IrF6* → IrF5* + F* elementary reaction on Si-terminated IrSi ((011) facet, axes b < a < c) with an I precoverage of 7.6 per nm², 1.57 nm² cell / harmonic transition-state theory on rev-vdW-DF2 (remark: this method missed its lab check on clean surfaces' barriers; the layer rearranges into a higher form than its reference, and a lower one may exist; may be too fast, as any rise to the separated fragments isn't counted) / log10(k_f/s⁻¹) at 200 °C: 10.3 / log10(k_f/s⁻¹) at 300 °C: 10.7 / log10(k_f/s⁻¹) at 400 °C: 11.0